beta-gallium oxide in C2/m, nearest-neighbor Sn_Ga–Mg_Ga pair, charge +1, spin 1/2, on the Ga site with 6 O at a mean 2.00 Å and the Ga site with 6 O at a mean 2.00 Å, about C1 symmetry, nucleus: O with 2 Ga at 1.81 to 1.82 Å and 1 Mg at 1.98 Å, 2.89 Å from the atom with the most spin by r2SCAN on HSE06 geometries -> quadrupolar coupling constant χ of oxygen-17 4.92 MHz, Voronoi atomic spin population ρ 0.059 electrons
a-SiO₂ with 4.1 OH/nm², etch step (*O)Si(OH)3 + H2O(g) + H2O(g) → *OH + H2O(g) + Si(OH)4(g) (H2O breaking the last Si-O back bond, with a second H2O as the proton's relay; once the site has reacted with 1 H2O), Si site, starting Si-O bonds (Å): 1.61, 1.62, 1.63, 1.64, cell 1.45 nm² by transition-state theory on rev-vdW-DF2//r2SCAN+rVV10 (remark: r2SCAN+rVV10 missed its lab check on barriers; a higher saddle may lie on the way; one patch of a glass that a learned potential made; one site of one small amorphous model; the products lie above the transition state; the surface is metastable, as it has a lower form) -> log10 of the kinetic constant in s⁻¹ for the adsorbed molecule passing over the barrier at 25 °C -17.0, log10 of the kinetic constant in s⁻¹ for the adsorbed molecule passing over the barrier at 250 °C -4.9, log10 of the kinetic constant in s⁻¹ for the adsorbed molecule passing over the barrier at 600 °C 1.5
Si/C co-doped Al₀.₇₅Sc₀.₂₅N (4.17% Si on metal sites, 4.17% C on anion sites) constrained to the flat-layered hexagonal geometry, fully relaxed Al₃₄Sc₁₂Si₂C₂N₄₆ supercell, one special quasi-random structure by r²SCAN (remark: not checked against measurements) -> ΔE relative to wurtzite 151.7 meV per formula unit
AlGaSSe₂ monolayer (α-In₂Se₃ type, Se-Al-S-Ga-Se bottom to top), reversed state with the fourfold cation uppermost, in-plane lattice held at the polar value, polar state having the fourfold cation beneath by LDA (remark: not checked against measurements) -> valence band edge Ev relative to the vacuum above the top surface -4.803 eV, conduction band minimum relative to the top vacuum level -3.574 eV
N dangling bond (backed by two Si) near the interface of Si₃N₄ on the polar faces of Al₀.₂₅Ga₀.₇₅N, 4.8 Å into the amorphous Si3N4 from interface 2, the N face, (000-1), of Al0.25Ga0.75N against Si3N4, total charge 0, reaction: N-H + H′2 → N-H′ + HH′ by HISS (remark: one path at one site in one model; not checked against measurements) -> reaction energy, ΔE 0.00 eV
second transition state (TS2) in the mechanism by which HF cleaves the Mo–O bond of MoO₂(OH)-OMoO₂OH (a cluster representing MoO₃) in water, 4 further explicit waters, etchant at 1 mol/L, a path on which the metal first binds the new group; at this point: Mo-O breaks and H transfer by B3LYP-D4/C-PCM -> length of the Mo–O bond to the leaving group 2.616 Å, modulus of the imaginary frequency ωi 380 cm^-1
ordered Hf₀.₅Zr₀.₅O₂ in Pc, C_O center, on the O sublattice with 2 Hf and 2 Zr neighbours, average bond length 2.19 Å, total magnetization 0 μB for q = +2 and 1 μB for q = +1, in a metastable structure at q = +2 by r2SCAN + one-dimensional multiphonon theory with HSE06 coupling (remark: one charge is never the lowest (negative U); the host also self-traps holes; such values missed their lab check badly, and real capture can be far faster) -> σp (direct multiphonon, 300 K, q = +1) 1.7e-18 cm²
amorphous In-Ga-Zn-O (In:Ga:Zn = 2:1:3), O atom (bonded to 2 In and 2 Zn; 2.97 Å from the defect) at an O vacancy (charge 0; the missing O was bonded to 1 In, 1 Ga and 1 Zn; nearest metals Ga at 1.7 Å, Zn at 1.7 Å, In at 2.2 Å, In at 3.0 Å and Zn at 3.3 Å) by r²SCAN (remark: such values missed their lab check; a learned potential made the glass) -> ¹⁷O C_Q 2.93 MHz, EFG asymmetry parameter η 0.15
amorphous SnO₂ network, one H2 molecule, at one cell's bottleneck, in a ring of 4 Sn and 4 O atoms, centred 1.63 Å from the nearest atom of the undisturbed glass, closest contact H to O 1.95 Å, at the transition state by r2SCAN+rVV10 (remark: a learned potential made the glass; for the intact gas, which may also react with the glass; a lower path may be missing) -> highest harmonic vibrational wavenumber of the guest in the rigid glass 4270 cm^-1, 2nd highest harmonic vibrational wavenumber of the guest in the rigid glass 1190 cm^-1, harmonic vibrational frequency of the guest's 3rd highest mode with the glass atoms frozen 1060 cm^-1, 4th highest harmonic frequency of the guest (host atoms fixed) 830 cm^-1, 5th highest harmonic frequency of the guest (host atoms fixed) 550 cm^-1
ferroelectric orthorhombic HfO₂ (space group Pca21) with 3.12% of the anion sites occupied by N and 3.12% by H, Hf₃₂O₆₀N₂H₂ cell at zero stress, coherent polarization reversal via the tetragonal structure by r2SCAN+rVV10 (remark: not checked against measurements) -> energy barrier for polarization reversal 78.8 meV per formula unit, E_reversed − E_initial (dopants fixed in place) 15.1 meV per formula unit, Ps = ΔP/2 along the c axis 50.7 μC/cm2
α-alumina, nearest-neighbor Hᵢ–La_Al pair, charge 0, spin 1/2, about C1 symmetry, nucleus: Al with 6 O at 1.86 to 1.98 Å and 1 H at 1.90 Å, 1.9 Å from the atom with the most spin by HSE (remark: this charge is never the stable one) -> quadrupole coupling constant CQ(²⁷Al) 2.26 MHz, EFG asymmetry parameter η 0.87, Voronoi atomic spin population ρ 0.004 electrons, s-projected spin magnetization within the atom's PAW sphere -0.003 electrons, d-orbital spin population in the atom's PAW sphere 0.007 electrons
gaseous IrCp(C2H4)2, name: (cyclopentadienyl)bis(ethylene)iridium by binary-encounter-Bethe (BEB) theory on G0W0 levels//ωB97X-D3(BJ) (remark: not checked against measurements) -> total electron-impact ionization cross section at 8 eV 0.135 Å², total electron-impact ionization cross section at 10 eV 1.52 Å², total electron-impact ionization cross section at 12 eV 3.62 Å², total electron-impact ionization cross section at 15 eV 7.48 Å², total electron-impact ionization cross section at 20 eV 14.4 Å², total electron-impact ionization cross section at 30 eV 24.1 Å²